Computed values

Q: What does DFT-PBEsol give for indium at the gallium position in Ga2Se2Te (I41md) (1/12 substitution)?
A: The substitution energy is 0.19 eV.

Task: estimate the DFT (r2SCAN) result for germanium at the aluminum position (next to 12 Al) in CuAl4 (I4/mmm) (1/20 substitution).
Answer: lattice constant a 2.806 Å, lattice constant c 18.86 Å, mean distance from the doped site to its 12 nearest neighbours 2.849 Å and change in volume per atom 0.455 %

Q: What does PET-OMat-S (machine-learned potential) give for Ga2PSb (C2/m) (remark: doubtful)?
A: The volume is 20.7 Å³/atom.

Task: estimate the DFT-PBEsol result for a (11-20) slab of WMoGe2 (P-6m2) (6.3-Å-thick slab).
Answer: surface energy 2.38 J/m2

Q: What does DFT (r2SCAN) give for a neutral Y vacancy in YNiAl4 (P21/m) (24-atom cell)?
A: The density of states within about 0.4 eV of the Fermi level is 0.319 states/eV per atom.

Q: What does PET-OMat-S (machine-learned potential) give for Cd5PbS6 (C2/m)?
A: The energy of formation is -0.51 eV/atom.

Task: estimate the rMS-RPBEl result for the neutral sodium vacancy in NaLiBe2As2 (P-3m1) (54-atom supercell, elemental reference states) (remark: doubtful: it includes the strain energy of another functional's geometry).
Answer: defect formation energy 1.94 eV

Task: estimate the DFT (r2SCAN) result for selenium at the oxygen position (4-fold site) in Bi3InO6 (R-3) (1/24 substitution).
Answer: mean distance from the doped site to its 4 nearest neighbours 2.894 Å and change in volume per atom 3.261 %

Task: estimate the DFT (r2SCAN) result for a (11-20) slab of AuSnAs (P3m1) (3.9-Å-thick slab).
Answer: surface energy 0.55 J/m2

Q: What does hybrid DFT (HSE06) give for the neutral gallium vacancy (site 1 of 3) in Ca2Au3Ga4Al (P-4m2) (30-atom host supercell)?
A: The density of states within about 0.4 eV of the Fermi level is 0.356 states/eV per atom.

Q: What does MS-B86bl give for a (110) slab of Sr2OTe (Cmcm) (8.1-Å-thick slab)?
A: The ionization energy is 4.09 eV.

Q: What does PET-MAD-S 1.6 (machine-learned potential) give for a (100) slab of Sc2AlN3 (P21/m) (16.0-Å-thick slab)?
A: The surface energy is 3.83 J/m2.

Q: What does DFT-PBEsol give for Nb8Ru (I4/mmm)?
A: The elastic constant C33 is 311.7 GPa, the elastic constant C44 is 47.08 GPa, the Poisson's ratio (Hill average) is 0.367, the longitudinal speed of sound in a polycrystal is 5.513 km/s, the transverse speed of sound in a polycrystal is 2.526 km/s and the elastic Debye temperature is 329.9 K.

Task: estimate the vdW-DF-cx result for a (100) slab of MgZnSe2 (Pmn21) (10.2-Å-thick slab).
Answer: surface energy 0.60 J/m2

Q: What does TASK give for niobium at the silicon position in low cristobalite (SiO2) (25% Nb doping)?
A: The net spin moment of the cell is 0.998 μB and the largest spin moment on one atom is 0.720 μB.

Q: What does r²SCAN+rVV10 give for PtPb2 (I4/mcm)?
A: The density of states within about 0.4 eV of the Fermi level is 0.462 states/eV per atom.

Q: What does MS-PBEl give for Li substituting for Al in PdAl2 (Fm-3m) (1 in 32) (remark: doubtful)?
A: The density of states within about 0.4 eV of the Fermi level is 0.352 states/eV per atom.

Task: estimate the BEEF-vdW result for selenium at the tellurium position (site 4 of 5) in Cd2Zn3Te5 (R3m) (1/20 substitution).
Answer: calculated widest gap near the Fermi level 0.696 eV and calculated gap between filled and empty levels 0.696 eV
Measurements on Cd0.4Zn0.6Te (alloy, zincblende, F-43m) find an optical gap of 1.7 eV (film, direct, thermally evaporated, annealed at 400 C in Ar, UV-VIS-NIR spectroscopy).

Task: estimate the HISS result for a film with its surfaces parallel to the (010) planes of Fe2P2O7 (thickness ≈ 12 Å, Co substituted for the outermost Fe).
Answer: calculated band gap 3.91 eV

Task: estimate the vdW-DF-cx result for PtNi2Te3S3 (R3).
Answer: density of states within about 0.4 eV of the Fermi level 0.450 states/eV per atom

Q: What does MS1 give for Sn substituting for As in CaPd2PAs (I4mm) (1 in 9) (remark: doubtful: it includes the strain energy of another functional's geometry)?
A: The substitution energy is 0.31 eV.

Q: What does DFT-PBEsol give for Re substituting for Mo (next to 8 W) in TaW3Mo4 (Pmmm) (1 in 16)?
A: The substitution energy is 0.01 eV.

Q: What does AM05 give for Au5In2 (C2/c) (remark: doubtful: it includes the strain energy of another functional's geometry)?
A: The energy of formation is -0.16 eV/atom.

Task: estimate the revTPSS result for Re8CrFeSi6 (I-42m).
Answer: density of states within about 0.4 eV of the Fermi level 0.694 states/eV per atom, spin polarisation near the Fermi level -0.82 % and largest spin moment on one atom 1.798 μB